Relaxed structures from a DFT study of Ga on Zr's site next to Ta on Zr's site in ZrO2 (P21/c)

They can include metastable forms, forms that only their symmetry keeps from distorting, and reference structures, such as a clean host or a free molecule. Many lattices were held, and may come from another functional. Learned potentials proposed many of the starting structures, and made any amorphous part.

A supercell with the defect (1 Ga, 96 O, 1 Ta and 46 Zr atoms, charge -1, net moment 1 μB), relaxed in HSE06:
144
Lattice="-4.2917 -10.4497 -5.2508 4.2917 -10.4497 5.2508 -11.1685 5.2249 5.2802" pbc="T T T"
Ta -3.419 -10.285 -3.73
O -4.924 -9.126 -2.778
O -4.493 -6.571 -2.489
O -4.474 -11.742 -2.435
O -2.652 -9.584 -1.877
O -2.599 -14.766 -1.835
O -7.762 -9.522 -1.819
O -2.593 -4.305 -1.844
Zr -6.071 -10.669 -1.497
Zr -6.034 -5.426 -1.508
Zr -3.811 -13.286 -1.091
Zr -3.8 -8.064 -1.113
Zr -8.961 -8.048 -1.076
O -2.104 -17.392 -0.778
O -2.106 -12.161 -0.771
O -7.274 -12.149 -0.75
O -12.379 -6.952 -0.773
O -7.248 -6.917 -0.767
O -2.097 -6.94 -0.799
O -0.233 -19.822 -0.178
O -5.378 -14.401 -0.112
O -0.219 -14.429 -0.125
O -10.51 -9.183 -0.107
O -5.373 -9.163 -0.124
O -0.241 -9.181 -0.143
O -10.536 -3.962 -0.105
O -0.212 -3.968 -0.128
O -5.33 -3.921 -0.127
O -10.065 -6.494 0.149
O -4.915 -6.47 0.139
O -4.941 -11.72 0.163
O -3.037 -13.971 0.797
O -8.185 -8.736 0.814
O -3.038 -8.745 0.778
O -13.436 -3.564 0.821
O -8.189 -3.519 0.799
O -2.994 -3.461 0.775
Zr -1.348 -18.091 1.101
Zr -6.505 -12.848 1.127
Zr -1.332 -12.842 1.115
Zr -11.656 -7.62 1.119
Zr -6.479 -7.6 1.117
Zr -1.335 -7.609 1.101
Zr -11.69 -2.407 1.117
Zr -6.481 -2.381 1.109
Zr -1.255 -2.277 1.094
Zr -4.234 -15.458 1.538
Zr 0.902 -15.458 1.522
Zr -9.397 -10.229 1.548
Zr -4.246 -10.225 1.539
Zr 0.905 -10.219 1.513
Zr -9.401 -5.001 1.541
Zr -4.21 -4.952 1.511
Zr 0.916 -4.987 1.519
Zr -4.241 0.227 1.545
O -2.526 -6.106 1.828
O -7.692 -0.898 1.843
O -2.523 -16.586 1.85
O -7.695 -11.358 1.87
O -2.538 -11.357 1.851
O -12.873 -6.151 1.876
O -7.693 -6.126 1.858
O -2.553 -0.889 1.891
O -5.799 -14.336 2.517
O -0.635 -14.326 2.502
O -10.952 -9.108 2.527
O -5.807 -9.106 2.513
O -0.664 -9.101 2.495
O -10.977 -3.885 2.514
O -5.8 -3.876 2.503
O -0.624 -3.845 2.509
O -5.807 1.354 2.513
O -5.353 -17.011 2.763
O -10.512 -11.792 2.78
O -5.364 -11.793 2.783
O -0.196 -11.778 2.759
O -10.52 -6.564 2.776
O -5.357 -6.559 2.773
O -0.209 -6.562 2.756
O -10.524 -1.338 2.769
O -5.366 -1.334 2.768
O -8.617 -14.769 3.422
O -3.462 -14.767 3.425
O -8.632 -9.557 3.447
O -3.471 -9.539 3.417
O 1.674 -9.522 3.385
O -8.633 -4.321 3.425
O -3.461 -4.299 3.407
O -8.632 0.915 3.411
Zr -6.923 -15.905 3.741
Zr -1.764 -10.668 3.737
Zr -12.088 -5.456 3.744
Zr -6.925 -5.452 3.745
Zr -1.764 -5.438 3.729
Zr -6.943 -0.205 3.739
Zr -12.072 -10.687 3.752
Zr -6.942 -10.697 3.767
Zr -12.061 -0.213 3.76
Zr 0.489 -8.073 4.141
Zr -9.886 -13.361 4.167
Zr -4.676 -13.286 4.172
Zr 0.584 -13.221 4.166
Zr -9.828 -8.062 4.178
Zr -4.685 -8.063 4.167
Zr -9.834 -2.831 4.164
Zr -4.681 -2.833 4.172
Zr -9.859 2.443 4.184
O -8.15 -12.197 4.493
O -2.969 -12.152 4.478
O 2.313 -12.06 4.471
O -8.123 -6.937 4.486
O -2.972 -6.921 4.467
O -8.13 -1.702 4.472
O -6.238 -9.195 5.144
O -1.091 -9.173 5.127
O -6.245 -3.963 5.133
O -10.953 -11.77 5.411
O -5.813 -11.74 5.406
O -0.622 -11.703 5.386
O -10.946 -6.505 5.402
O -5.799 -6.509 5.426
O -0.638 -6.485 5.388
O -10.941 -1.274 5.404
O -5.796 -1.272 5.4
O -10.672 3.794 5.601
O -3.9 -8.742 6.039
O 1.233 -8.732 6.044
O -9.073 -3.504 6.039
O -8.994 1.633 6.039
O -9.071 -8.735 6.072
O -3.917 -3.526 6.053
Zr -7.38 -7.584 6.418
Zr -2.202 -7.608 6.358
Zr -7.361 -2.387 6.375
Zr -5.112 -10.218 6.796
Zr -5.144 -5.012 6.823
O -8.566 -11.361 7.114
O -8.573 -6.099 7.097
O -3.417 -6.142 7.112
O -8.564 -0.923 7.131
O -6.676 -9.085 7.771
O -6.691 -3.856 7.755
O -6.29 -6.496 8.098
Ga -7.902 -5.357 8.874
